- InGaAl2P4 (I-42m): DFT-HSE06 calculated widest DOS gap near the Fermi level EF 2.332 eV, calculated E_gap (HOMO-LUMO) 2.332 eV